{"formula": "anatase titania", "xc": "PBE", "total (electronic + ionic) dielectric constant": 59.5, "expt.": "static permittivity = 31 (anatase, average over directions)"}
{"formula": "AlN₂Y", "sg": "P3m1", "xc": "PBEsol", "total (electronic + ionic) dielectric constant": 12.5}